crystal & case & theory & remark & mean segregation energy E_seg per antisite atom referenced to a substitutional site in bulk RuAl (negative = favorable) [eV] \\
\hline
Ru-site Al in the asymmetrical (1 -4 1)/(-11 -4 5) GB (Σ27, 35.4°) of RuAl with the CsCl structure & lowest arrangement found, 1.77 antisite atoms per nm² & r²SCAN & not checked against measurements & -1.11 \\